Computed values

Within the study of doping limits (r2SCAN+rVV10, against HSE06's band edges), As1 Cs2 Na1 (space group #194) is found to have a p-type doping limit above the valence-band top of -0.07 eV and a n-type doping limit below the conduction-band bottom of -0.63 eV.
Ba1 O6 Rb2 Sn2 (space group #139) was studied in DFT (r2SCAN), where its net moment equals 0.00 μB/atom.
Within DFT-PBEsol, C3 Cr2 Ta1 Ti1 (space group #8) is found to have a volume of 10.4 Å³/atom.
Within r2SCAN+rVV10, Cs1 Cu1 S3 Te1 (space group #198) is found to have a bulk modulus of 6 GPa.
Within DFT (LDA), B16 Th1 Y7 (space group #191) is found to have a net moment of 0.00 μB/atom.
The (0001) surface of Ag13Ta12N11 (space group P-6m2) was studied in PET-MAD, where its adsorption energy of whole H2O by a learned potential, which relaxed the structures equals -0.26 eV.
N2 Nb1 Y1 (space group #194) was studied in DFT (r2SCAN), where its shear modulus equals 167 GPa and its Young's modulus equals 409 GPa.
F1 Ga1 O1 (space group #147) was studied in r2SCAN+rVV10, where its net moment equals 0.00 μB/atom.